Computed values

Formula	Space group	System	measured	Functional	Result
rhombohedral AlIn3As2Sb2	R3m, rhombohedral	-	-	SOGGA	bulk modulus B 52 GPa
orthorhombic SnPdS	Pca21, orthorhombic	neutral sulfur on the palladium site (S_Pd), supercell of 24 atoms	-	LC-ωPBE	calculated widest band gap in the vicinity of the Fermi level 4.127 eV; calculated energy gap between occupied and unoccupied states 4.127 eV
monoclinic Ga4In2Te3Se3	Cm, monoclinic	-	-	r2SCAN+D3(BJ)	a-axis length 17.44 Å; lattice parameter b 4.004 Å; length of lattice vector c 10.39 Å; ρ 5.352 g/cm³; avg. NN distance rNN 2.551 Å; interaxial angle β in the conventional cell 105.2 deg
orthorhombic SnAg2Te3	Fdd2, orthorhombic	-	-	r²SCAN	formation energy from the elements -0.16 eV per atom
rhombohedral NbTlBa2O6	R-3, rhombohedral	neutral barium monovacancy (V_Ba), supercell of 40 atoms	-	r²SCAN	total spin moment ms of the cell 2 Bohr magnetons; maximum local spin moment 0.129 Bohr magnetons
alpha-Ta2SrO6	-	rhenium replacing tantalum (Re_Ta), 1 in every 8 substituted	undoped Ta2SrO6 (orthorhombic, Pnma): band gap = 4.4 eV	PBEsol	calculated widest band gap in the vicinity of the Fermi level 2.117 eV; calculated energy gap between occupied and unoccupied states 0.000 eV
trigonal CrMgF6(11-20) surface	P312, trigonal	7.2 Å thick film	-	PBEsol	net magnetization 0.25 μB per atom
rhombohedral BiV11Zr12C4	R3m, rhombohedral	-	-	AM05	density of states within about 0.4 eV of the Fermi energy 1.224 states/eV per atom